Calculated properties

Calculations on the gas-phase reaction Hf(OMe)4(PH3) → Hf(OMe)4 + PH3 with PBE0-D3(BJ) (remark: not checked against measurements) yield a bond dissociation enthalpy at 298 K of 13.6 kJ/mol and a reaction entropy at 298 K and 1 bar of 113 J/(mol K).
With ωB97M(2)//PBE0-D3(BJ), we obtain for the gas-phase reaction TaF4(NHMe) → TaF4 + NHMe (remark: not checked against measurements) a bond dissociation enthalpy at 298 K of 392.9 kJ/mol.
With CCSD(T)//PBE0-D3(BJ), we obtain for the gas-phase reaction FeCl3 → FeCl2 + Cl (remark: a large T1 diagnostic) a bond dissociation enthalpy at 298 K of 239.4 kJ/mol.
With PBE0-D3(BJ), we obtain for the gas-phase reaction Ti(tBu)(NMe2)3 → Ti(NMe2)3 + tBu a bond dissociation enthalpy at 298 K of 208.0 kJ/mol and a reaction entropy at 298 K and 1 bar of 208 J/(mol K).